[r2SCAN meta-GGA] a-InGaZnO4 (low density, 5.53 g/cc), O atom (bonded to 1 In, 1 Ga and 1 Zn; 3.25 Å from the defect) at an O vacancy (charge +2; the missing O was bonded to 1 Ga and 3 Zn; nearest metals Ga at 2.3 Å, Zn at 2.6 Å, Zn at 3.1 Å, Zn at 3.5 Å and Ga at 3.6 Å) (remark: such values missed their lab check; a learned potential made the glass): quadrupole coupling C_Q of ¹⁷O = 4.99 MHz, field-gradient asymmetry η = 0.63
[r²SCAN ΔSCF on HSE06 geometries] a-Al2O3 on a-InGaZnO4, O atom (bonded to 3 Al at 1.78 to 1.84 Å; 2.4 Å from the defect's centre; 5.3 Å into the amorphous Al2O3 from the interface) at an O vacancy (charge 0; 5.1 Å into the amorphous Al2O3 from the interface) in a stack (remark: atoms' shifts narrowly missed their lab check; one small model of the interface): core-level O 1s binding-energy shift (relative to the same atom without the defect) = -0.01 eV
[scalar-relativistic r²SCAN] an isolated pair of neutral Be and Tc atoms, lowest electronic state found, classical scattering by the repulsive part of the potential, Tc striking Be at rest, by laboratory energy (remark: not checked against measurements): nuclear stopping cross section (at 1186 eV) = 398 eV Å², nuclear stopping cross section (at 3559 eV) = 656 eV Å², nuclear stopping cross section (at 11864 eV) = 977 eV Å², nuclear stopping cross section (at 35592 eV) = 1210 eV Å²
[LAK on r²SCAN geometries] amorphous Ga-Zn oxide (Ga:Zn = 1:5), Zn atom (bonded to 4 O; 3.99 Å from the defect) at an O vacancy (charge +2; the missing O was bonded to 4 Zn; nearest metals Zn at 2.3 Å, Zn at 2.7 Å, Zn at 2.8 Å, Zn at 3.4 Å and Zn at 3.7 Å) (remark: such values missed their lab check; a learned potential made the glass; the sign means little, as η is near 1): quadrupole coupling C_Q of ⁶⁷Zn = 17.2 MHz
[r²SCAN + harmonic transition-state theory] non-bridging O with a dangling bond, bonded to one Si, near the SiO2/Si(001) interface of model 2, 3.4 Å into the amorphous SiO2 from interface 2, total charge 0, reaction: O-H + H′2 → O-H′ + HH′ (remark: one path at one site in one model; only H's modes are counted; no tunnelling; the same calculation in HSE06 missed its lab check): kinetic isotope effect on the forward rate, hydrogen over deuterium (at 125 °C) = 3.2, kinetic isotope effect on the forward rate, hydrogen over deuterium (at 400 °C) = 2.5, kinetic isotope effect on the reverse rate, hydrogen over deuterium (at 125 °C) = 3.1, kinetic isotope effect on the reverse rate, hydrogen over deuterium (at 400 °C) = 2.5
[transition-state theory on ωB97M-V//r²SCAN+rVV10] a-SiO2 slab with 4.1 surface OH per nm², reaction Mo(CO)6 → Mo(CO)5* + CO at a full inhibitor layer of acetic acid (bound by AcOH + OH* → C2H3O2* + H2O; 3.4 per nm²), less one molecule per cell,, supercell area 1.45 nm², p_gas = 10 Pa (remark: not checked against measurements; one patch of a glass that a learned potential made; the slab has a lower form; with estimated vibrations): log10 of the net rate per site in s⁻¹, ignoring competing reactions (150 °C) = -7.1, log10 of the net rate per site in s⁻¹, ignoring competing reactions (250 °C) = -5.6, log10 of the net rate per site in s⁻¹, ignoring competing reactions (350 °C) = -4.6
[harmonic transition-state theory on r²SCAN+rVV10//rev-vdW-DF2] SiI2* → SiI* + I* on the Si-terminated TaSi2(10-12) surface (remark: the same calculation in rev-vdW-DF2 missed its lab check on barriers): log10 of the forward rate constant in s⁻¹ (200 °C) = 12.4, log10 of the forward rate constant in s⁻¹ (300 °C) = 12.5, log10 of the forward rate constant in s⁻¹ (400 °C) = 12.5, log10 of the reaction probability per collision from the gas (300 °C) = 0.0
[ωB97M-V//ωB97X-D3(BJ)] gaseous HfF3: ground-state spin multiplicity = 2
[optB88-vdW//rev-vdW-DF2] reaction Sc(CH3NC(CH3)NCH2)(Me-amd)2* → Sc(Me-amd)2* + CH3NC(CH3)NCH2* on Al/Sc-terminated Al3Sc(111), Me-amd: N,N'-dimethylacetamidinate (remark: this method puts whole depositions too far uphill): reaction energy (each species adsorbed separately) = -0.24 eV
[B2GP-PLYP-D3(BJ)//ωB97X-D3(BJ)] gas-phase ion-pair formation e⁻ + InMe(NH2) → In(NH2)⁺ + CH3⁻ + e⁻ (remark: not checked against measurements): thermochemical threshold energy at 0 K = 8.60 eV
[PBEsol ΔSCF on r²SCAN+rVV10 geometries] Si(111) slab with every first-layer Si singly terminated by Cl: core-level Si 2p3/2 binding energy (interior line, about 6 Å deep, from the vacuum level, calibrated to one measured line) = 105.14 eV
[ωB97X-D3(BJ)] gaseous MoO2S⁺, doublet, cation of: dioxosulfidomolybdenum: Mo-O distance (center to ligand) = 1.645 Å, Mo-S distance = 2.238 Å, O-Mo-O angle = 108 degrees, O-Mo-S angle = 106 degrees
[PBE0-D3(BJ)//ωB97X-D3(BJ)] gas-phase ion-pair formation e⁻ + GaMe3(CO) → GaMe3⁻ + CO⁺ + e⁻ (remark: not checked against measurements): thermochemical threshold energy at 0 K = 14.29 eV
[scalar-relativistic PBE0] isolated neutral Ag–La atom pair, lowest state found, referenced to the free atoms (remark: not checked against measurements): interaction energy (2.4 Å apart) = -0.801 eV
[r2SCAN meta-GGA] amorphous In-Ga mixed oxide with a molar In-to-Ga ratio of 1:1, O atom (bonded to 3 Ga; 3.35 Å from the defect) at interstitial H (charge +1; as a hydroxyl; nearest metals Ga at 2.3 Å, Ga at 2.3 Å, Ga at 2.5 Å, Ga at 2.9 Å and In at 3.2 Å) (remark: not checked against measurements; a learned potential made the glass; without the cell's charged background, about 0.2 eV higher per unit of positive charge; with the core hole its sign may differ): initial-state O 1s binding-energy shift (relative to its element's mean in the defect-free film) = -0.07 eV, initial-state O 1s binding-energy shift (relative to the same atom without the defect) = 0.10 eV
[r2SCAN meta-GGA] α-alumina in R-3c, Cu_i diffusion, path: the lowest for long-range travel, charge +2 (remark: the supercell may bias an open shell's anisotropy; not checked against measurements): migration barrier at a hydrostatic volume change of -1.5% = 2.222 eV, migration barrier at a hydrostatic volume change of +1.5% = 1.998 eV, migration barrier at -2% biaxial strain in the (001) plane = 2.170 eV, migration barrier at +2% biaxial strain in the (001) plane = 2.013 eV, migration barrier at -1% strain under uniaxial stress along [100] in the most favourable orientation = 2.128 eV, migration barrier at +1% strain under uniaxial stress along [100] in the most favourable orientation = 2.092 eV
[transition-state theory on PBE0-D3(BJ) on r²SCAN+rVV10 geometries] organosilicate glass (SiCOH) with two methyl groups to three Si (modelled as Si27C18O45H54), one H2O molecule (remark: not checked against measurements; the glass is a bond-switching model; may hold only below about 10^5 Pa; uncertain by an order of magnitude or more; a real film may be far more permeable; in some cells a lower path may be missing, or the top is approximate, as no saddle converged): log10 of the permeability in mol/(m s Pa) (dilute gas, 25 °C, median over 5 cells) = -14.5
[CCSD(T)//ωB97X-D3(BJ)] gaseous Sn(vinyl)2, name: divinyltin (remark: not checked against measurements): vertical ionization energy = 8.22 eV, adiabatic ionization energy = 7.84 eV, vertical electron affinity = 0.90 eV, adiabatic electron affinity = 1.05 eV, anion vertical detachment energy = 1.03 eV
[r²SCAN+rVV10] MeSO3H adsorbed on hydroxylated monoclinic HfO2(-111), with 2.3 terminal OH and 2.3 bridging OH per nm², molecularly adsorbed at 0.76 per nm² (remark: not checked against measurements; at best metastable, as a reacted form is lower in r2SCAN+rVV10): adsorption energy (negative if bound) = -1.58 eV
[B2GP-PLYP-D3(BJ)//ωB97X-D3(BJ)] gas-phase dissociative electron attachment e⁻ + ReO(OMe) → Re(OMe)⁻ + O (remark: not checked against measurements): thermochemical threshold energy at 0 K = 6.41 eV
[HSE06 hybrid DFT] HfO2/SiO2 on Si0.75Ge0.25(001) strained to Si, O atom (bonded to 2 Si at 1.64 Å with an angle of 164°; 2.4 Å into the amorphous SiO2 from the Si0.75Ge0.25/SiO2 interface at the channel's upper face) in a stack (remark: one small model of the interface; the alloy is an ordered stand-in): intrinsic-atomic-orbital (IAO) charge of O (ground state) = -0.91 e
[RPBE//r²SCAN+rVV10] H-covered 4H-SiC(0001) with bilayer steps, apart from the reacting sites, reaction C2H2(g) → C2H2* (addition to dangling bonds; one C atom bonds to the bare site) at a bare C atom at a step's edge, neighbouring C atom carrying H, lateral cell area 2.62 nm² (remark: r2SCAN+rVV10 missed its lab check on barriers): activation barrier (from the adsorbed state) = 0.52 eV, transition-state energy (relative to the separated reactants) = 0.61 eV, reverse barrier = 0.87 eV, overall barrier (largest rise from any state to a later one) = 0.61 eV
[PBE0-D3(BJ)] the gas-phase reaction In(NMe2)(OH)2 → In(OH)2 + NMe2 (remark: not checked against measurements): bond dissociation enthalpy at 298 K = 205.5 kJ/mol, reaction entropy at 298 K and 1 bar = 172 J/(mol K)
[HISS] interstitial O in non-crystalline In-Zn oxide of metal ratio In:Zn = 5:1, at a site where it rests at charge 0 as a peroxide ion, with O bonded to In at 2.31 Å, In at 2.36 Å, In at 2.42 Å, and O bonded to Zn at 2.06 Å, In at 2.20 Å, In at 2.39 Å, Fermi level at the conduction band minimum, against ½O2 (remark: a learned potential made the glass; not checked against measurements, and a related check on crystals missed; a single hole may be bound too weakly; one site in one model; a lower form of another sort isn't counted): formation energy (charge -1) = 0.27 eV
[r2SCAN meta-GGA] wurtzite AlN in P63mc, Ga on Al's site next to a vacancy of N, charge +1, atom: Ga with 3 N at 1.96 to 1.97 Å, part of the defect (remark: the vacancy's electrons may be shared out unevenly): Bader charge of Ga (ground state) = 0.74 e
[rev-vdW-DF2] cyclo-CCHCHCHCHCH_ads at the N/Ti-terminated TiN(100) surface (remark: this method missed its lab check): formation energy (against CH4(g) and H2(g)) = 6.62 eV
[r²SCAN+rVV10] Si solute at the Ir(111)∥BLG coincidence-lattice interface, a single solute atom per 0.83 nm², 13:16 in-plane cell ratio, misoriented by 13.9°, graphene strained -0.5%/-0.5% (remark: the same calculation in r2SCAN missed its lab check; an idealized interface, with no sites tried inside the graphene): Rice-Wang change in the work of separation per solute atom (negative if embrittling) (solute on the Ir fracture surface) = -0.14 eV, change in the work of separation per area (solute on the Ir fracture surface) = -0.03 J/m²
[r²SCAN+rVV10] Hf0.5Zr0.5O2 in the centrosymmetric orthorhombic Pbcn structure with niobium substituting for 12.5% of the cations and nitrogen for 6.25% of the anions, zero pressure, one Hf14Zr14Nb4O60N4 SQS (remark: not checked against measurements): theoretical band gap (counting any defect levels) = 3.53 eV
[RPBE] atomic H adsorbed on Ru(0001), with a quarter layer of O in hcp hollows (2×2), coverage of 0.99 nm⁻² (remark: not checked against measurements): adsorption energy (negative if bound) = -2.50 eV, adsorption energy (against half a free H2 molecule) = -0.21 eV
[RPBE//PBE0-D3(BJ)] gas-phase reaction Cu(hfac)2 → Cu(hfac)(CF3) + CF3C(O)CHCO, hfac: hexafluoroacetylacetonate (remark: the same calculation in ωB97M-V missed its lab check on main-group barriers; a bond opens before this saddle, over an unknown barrier): activation enthalpy at 298 K (one step) = 207.3 kJ/mol
[a collision-limit estimate on ωB97M(2)//PBE0-D3(BJ) with Lindemann falloff] gas-phase reaction AlH(N(CH3)2)2 → AlH(N(CH3)2) + N(CH3)2 (remark: not checked against measurements): log10 of an upper bound on the rate constant in s⁻¹ (300 °C, in 100 Pa of N2) = -15.5
[RPBE] Ta(110)-supported Sn5 cluster, lowest-energy isomer identified, without surface reaction (remark: the same calculation in r2SCAN+rVV10 missed its lab check): binding energy per atom against isolated adatoms (positive if bound) = 0.24 eV, energy to detach one atom as an isolated adatom = 0.13 eV, binding energy per atom against free atoms (positive if bound) = 3.83 eV, energy to split into adsorbed clusters of 3 and 2 atoms = 0.34 eV